First-principles data

Within r2SCAN, Mg₂CdZnO₄ (space group P4̄m2, #115) (uniaxially strained by -0.5% along [001]) is found to have an energy difference ΔE with respect to the unstrained lattice of 0.048 meV per atom and a σ (uniaxial, tension positive) of -0.236 GPa. Ru₂HfSi (space group P4/mmm, #123) was studied in PET-OMAD-S (machine-learned potential), where its elastic-constant Debye temperature T_D equals 447.1 K. Within PBEsol, TaRh (space group P4/nmm, #129) (remark: without LO-TO splitting) is found to have a highest Γ-point phonon frequency of 200 cm-1. Rb₂CaMgAs₂ (space group P4̄m2, #115) was studied in LDA (remark: without LO-TO splitting), where its highest Γ-point phonon frequency equals 258 cm-1.